Calculated properties

H interstitial near Si3N4 on both polar faces of GaN, in GaN, 2.3 Å from the Ga-face GaN(0001)/Si3N4 interface (no. 1), bonded to 1 N for q = +1 and 2 Ga for q = -1 by HSE06 (remark: one site in one model; a metastable level; this method missed its lab check) -> E(0/-1) − EV, with EV of GaN 1.88 eV, Ec − E(0/-1), GaN 1.33 eV, thermodynamic transition level ε(0/-1) relative to the valence band maximum of amorphous Si3N4 1.34 eV, (0/-1) charge transition level below the CBM of amorphous Si3N4 3.10 eV
amorphous multicomponent oxide with In, Ga and Zn cations in a mole ratio of 3:1:1, O atom (bonded to 3 In and 1 Zn at 2.00 to 2.33 Å), defect-free, melt-quenched sample 7 by HSE06 on r2SCAN geometries (remark: such values missed their lab check; a learned potential made the glass) -> ¹⁷O quadrupolar coupling constant C_Q 1.19 MHz
(100) surface of Si0.5Ge0.5 in the 2×1 reconstruction with one Cl at each end of every dimer, etch step Cl2(g) → Cl (held as an anion, near the surface but with no covalent bond to it) + Cl (on the site's neighbour Ge and the site's own Si), with the surface's Ge-Si (the named bond) parted (the first reaction of Cl2 near the Si-Ge dimer bond of (*Ge)2(*GeCl)SiCl), near the site: one Ge that starts bonded to Cl at 2.16, Si at 2.40, Si at 2.41 and Si at 2.46 Å, 1.22 nm² cell by r2SCAN+rVV10 (remark: its k-points omit Γ, so the gap may be too wide; one random arrangement of the alloy) -> HOMO level of the slab before the etch step (E_vac = 0) -6.30 eV, slab LUMO energy vs. vacuum before the reaction step -4.82 eV
Ga-Zn-O in the amorphous phase (Ga:Zn at. ratio 1:1), Zn atom (neighbours O at 1.95, 2.00 and 2.00 Å; H at 1.73 Å; nearest metal Ga at 2.93 Å; 1.73 Å from the defect) at an O vacancy holding one H (charge +1; as H on metal; the missing O was bonded to 1 Ga and 3 Zn; nearest metals Zn at 1.7 Å, Zn at 2.0 Å, Ga at 2.1 Å, Zn at 2.9 Å and Ga at 3.4 Å) by r²SCAN (remark: such values missed their lab check; a learned potential made the glass) -> ⁶⁷Zn quadrupolar coupling constant C_Q 24.6 MHz, asymmetry ηQ of the quadrupole coupling tensor 0.45
hydroxylated (101) face of α-cristobalite SiO2 with 4.9 OH nm⁻² present as single silanols, band of the Si-O stretch of OH bonded to Si (mixed with the bend of OH bonded to Si; motion of the slab's own bonds; the lower in wavenumber of 2 such; 2 modes per cell) at the reacting site before the step O-SiMe3* + SiH2(NEt2)2 → O-SiH2(NEt2)* + SiMe3(NEt2) (earlier: SiMe3(NMe2) binds at O-H and loses NMe2 as HNMe2), cell area 1.6 nm² by r2SCAN+rVV10 -> average bond length for the stretching mode 1.631 Å, k∥ (Cartesian, interatomic, along the bond) 26.1 eV/Å², contribution of the assigned motion to the band 55 %
H2O2* → 2 OH* on Cp-precovered Ir(111) (1.9 Cp/nm²), surface cell area 1.61 nm² by harmonic transition-state theory on r2SCAN+rVV10//rev-vdW-DF2 (remark: the same calculation in rev-vdW-DF2 missed its lab check on clean surfaces' barriers; the layer has a lower arrangement that the search missed) -> log10 k_fwd (s⁻¹) at 200 °C 11.9, log10 k_fwd (s⁻¹) at 300 °C 12.1, log10 k_fwd (s⁻¹) at 400 °C 12.2, log10 kb (s⁻¹ per site, unit coverages) at 300 °C -11.7
gaseous Fe(dmbd)(CO)3, name: tricarbonyl(2,3-dimethylbutadiene)iron by G0W0@ωB97X-D3(BJ)//ωB97X-D3(BJ) (remark: not checked against measurements) -> negative of the energy of occupied level 25 relative to vacuum, counted from the highest, degenerate levels grouped 24.0 eV, negative of the energy of occupied level 26 relative to vacuum, counted from the highest, degenerate levels grouped 26.4 eV, negative of the energy of occupied level 27 relative to vacuum, counted from the highest, degenerate levels grouped 34.5 eV
In-Zn-O in the amorphous phase (In:Zn at. ratio 2:1), O atom (bonded to 2 In and 1 Zn; 2.83 Å from the defect) at interstitial H (charge -1; as a hydroxyl; nearest metals In at 2.6 Å, In at 2.8 Å, In at 2.8 Å, In at 2.8 Å and In at 3.2 Å) by HSE06 on r2SCAN geometries (remark: such values missed their lab check; a learned potential made the glass; it may ionize in a larger cell; metals trap two of the electrons, and in HSE06 such forms are almost never as stable as charge +1; includes a lasting rearrangement of the glass) -> ¹⁷O quadrupolar coupling constant C_Q 5.12 MHz
silicon (110) surface, fully hydrogen-terminated with one H per top Si atom, after adsorbing 3.2 HCl per nm², 1.25 nm² surface cell by r2SCAN+rVV10 (remark: a rebuilt layer, which a real surface needn't reach; this method missed its lab check on level shifts) -> change in vacuum level on surface modification, aligned to the potential in the slab interior 0.56 eV
In-Ga-O in the amorphous phase (In:Ga at. ratio 1:5), Ga atom (bonded to 5 O; 2.34 Å from the defect) at interstitial H (charge +1; as a hydroxyl; nearest metals Ga at 2.3 Å, Ga at 2.5 Å, Ga at 2.7 Å, In at 2.9 Å and In at 3.1 Å) by LAK on r2SCAN geometries (remark: such values missed their lab check; a learned potential made the glass) -> C_Q (e²qQ/h) of ⁷¹Ga -11.6 MHz
ordered GeSe0.25S0.75 (P-1, No. 2), substitutional Pb on the Ge site (PbGe), atomically ordered alloy, substitution at the 2i Wyckoff site, 3 neighbouring S atoms, average site–S distance 2.44 Å by HSE06 -> nearest-neighbour Pb–S distance, charge state 0 2.74 Å, lead displacement from the lattice site in the 0 charge state 0.24 Å
titanium trialuminide (TiAl3) (I4/mmm, No. 139), Bi diffusion via vacancies, substituting for Al, as a complex with a vacant Al site by r²SCAN -> transition-state bismuth magnetic moment 0 μB, V_rel (saddle point) 9.3 Å³, d_min(Bi-Al) at the TS 2.82 Å, d_min(Bi-Ti) at the TS 2.85 Å
diamond-cubic germanium, substitutional Au atom (AuGe), at the measured lattice, charge -2, spin 1/2, about Cs symmetry, nucleus: Ge with 3 Ge at 2.43 to 2.46 Å and 1 Au at 2.45 Å, with the most spin by PBEsol on HSE06 geometries (remark: not a gapped ground state in this method; sensitive to the k-mesh; rough, as it's sensitive to the k-mesh; the isotropic part lacks core polarization) -> isotropic hyperfine coupling A_iso of the ⁷³Ge nucleus -56.8 MHz, ⁷³Ge anisotropic hf coupling A_aniso (A∥ = A_iso + 2A_aniso) -5.38 MHz
the reaction H2* → 2 H* on Si-terminated MnP-type RhSi(011) (axes b < a < c) precovered with 15.2 H per nm², 1.58 nm² cell by harmonic transition-state theory on RPBE//rev-vdW-DF2 -> log10 k_fwd (s⁻¹) at 200 °C 6.2, log10 k_fwd (s⁻¹) at 300 °C 6.9, log10 k_fwd (s⁻¹) at 400 °C 7.3, log10 kb (s⁻¹ per site, unit coverages) at 300 °C 12.5
a bilayer of H-WSeTe (Se-W-Te from the bottom) on H-WSeTe (Te-W-Se from the bottom) midway between AbA BaB and AbA CbC stacking, sites lettered from the bottom, anions in capitals by LDA (remark: not checked against measurements) -> stacking energy relative to AbA BaB 27.85 meV per unit cell, interlayer distance between facing atomic planes 3.166 Å
m-hafnium(IV) oxide, Zr–Sc defect pair (ZrHf–ScHf), charge 0, spin 1/2, about C1 symmetry, nucleus: Zr with 7 O at 2.02 to 2.28 Å, part of the defect, 3.77 Å from the atom with the most spin by HSE06 -> ⁹¹Zr quadrupole coupling constant CQ -23.4 MHz, asymmetry of the EFG tensor 0.12, Voronoi spin population of the atom -0.001 electrons, d-orbital spin population in the atom's PAW sphere -0.001 electrons
reaction Ni(tmeda)Cl2* → NiCl2* + tmeda* on Al/Ni-terminated NiAl(110) precovered with 6.1 Cl per nm², 1.64 nm² cell, tmeda: tetramethylethylenediamine by rev-vdW-DF2 (remark: this method missed its lab check on clean surfaces' barriers; the barrier may be too high, as the path starts above the reactants' lowest state; the search may have missed a lower arrangement of the layer; the path may rise further; only an estimate, as no saddle converged) -> barrier height from the adsorbed reactant to the transition state 0.72 eV
β-Si3N4(0001) surface with 6.0 NH2/nm² and 6.0 NH/nm², reaction N-H* + Al(NMe2)3 → N-Al(NMe2)2* + HNMe2 (first ligand exchange), 1.50 nm² supercell by RPBE//r2SCAN+rVV10 (remark: not checked against measurements) -> reactant adsorption energy (negative if bound) 0.26 eV, E(separated products) − E(separated reactants) 0.22 eV, overall reaction energy at the most favourable site found (isolated reactants → isolated products) 0.05 eV, ΔE_rxn from separated reactants to products still adsorbed on the surface -0.18 eV, gaseous product desorption energy 0.40 eV
single Ni adatom on bare CoSi2(111), ending in a Si-Co-Si trilayer by transition-state theory on RPBE with r2SCAN+rVV10's prefactor (remark: the same calculation in r2SCAN+rVV10 missed its lab check on barriers) -> k_hop per path along the easiest direction (T = 25 °C) 1.2e-14 s⁻¹, k_hop per path along the easiest direction (T = 100 °C) 3.3e-09 s⁻¹, k_hop per path along the easiest direction (T = 250 °C) 0.0051 s⁻¹, k_hop per path along the easiest direction (T = 400 °C) 14 s⁻¹
antiparallel bilayer of H-WTe2 on GaS sliding from AbbA BaB to AbbA CbC stacking, site letters run upward, cations lowercase and anions uppercase, layers constrained to equal in-plane lattice constants by r2SCAN+rVV10 (remark: not checked against measurements) -> sliding energy barrier from AbbA BaB stacking 21.64 meV per unit cell, sliding barrier per area (out of AbbA BaB stacking) 1.972 meV/Å², sliding barrier (out of AbbA CbC stacking) 6.30 meV per unit cell
bulk PbF2 (Fm-3m), etch reaction PbF2(s) + H2(g) → PbHF(g) + HF(g) by r2SCAN+rVV10 -> overall ΔE per removed atom 3.83 eV
indium monoantimonide (InSb) (F-43m, No. 216), fully relaxed (111)[-1-12] shear deformation by r²SCAN -> small-strain shear modulus 17.9 GPa
HfF4(100) with one added HfF4 unit, reaction Hf* + 4 F* + 4 HI(g) → HfI4(g) + 4 HF(g) at the added Hf atom (originally bonded to 6 F), 1.52 nm² surface cell by HSE06-D3(BJ)//r2SCAN+rVV10 (remark: r2SCAN+rVV10 missed its lab check on which materials etch) -> overall ΔE per removed atom 2.51 eV
amorphous multicomponent oxide with In, Ga and Zn cations in a mole ratio of 2:1:3, O atom (bonded to 3 In and 1 Zn; 2.60 Å from the defect) at an O vacancy holding one H (charge -1; as H on metal; the missing O was bonded to 2 In and 2 Zn; nearest metals Zn at 1.5 Å, In at 1.7 Å, Zn at 2.1 Å, In at 2.5 Å and In at 3.5 Å) by HSE06 on r2SCAN geometries (remark: such values missed their lab check; a learned potential made the glass; it may ionize in a larger cell; metals trap two of the electrons, and in HSE06 such forms are almost never as stable as charge +1) -> ¹⁷O quadrupolar coupling constant C_Q 2.90 MHz